DFT results

tetragonal YPd2Si2 [I4/mmm, no. 139], (101) slab, top layer a half layer of Y, then Pd
functional: DFT-r2SCAN
direction-averaged surface stress (tensile positive): 0.8 N/m

EuBN2 [R-3c], (10-11) surface, ending in half a plane of N over BN, Eu, EuBN2, Eu, BN, 2 N and BN
functional: DFT-r2SCAN
direction-averaged surface stress (tensile positive): -0.7 N/m

cubic HoIr2 [Fd-3m, no. 227], (100) slab, top layer a half layer of Ir, then Ho
functional: DFT-r2SCAN
direction-averaged surface stress (tensile positive): 2.5 N/m

Heusler ScNi2Ga, (110) slab, top layer ScNi2Ga, then ScNi2Ga
functional: DFT-r2SCAN
direction-averaged surface stress (tensile positive): 2.7 N/m

triclinic Te2O3F2 [P-1, no. 2], (01-1) slab, top layer O, then TeF
functional: r2SCAN+rVV10
direction-averaged surface stress (tensile positive): 0.5 N/m

C15 NbBe2, (110) slab, top layer a half layer of Be, then NbBe
functional: DFT-r2SCAN
direction-averaged surface stress (tensile positive): 2.6 N/m

orthorhombic Na2W2O7 [Cmc21, no. 36], (010) slab, top layer Na, then O
functional: DFT-r2SCAN
direction-averaged surface stress (tensile positive): -0.2 N/m

beta-LiAl [Fd-3m], (100) surface, ending in LiAl over LiAl
functional: DFT-r2SCAN
direction-averaged surface stress (tensile positive): 1.7 N/m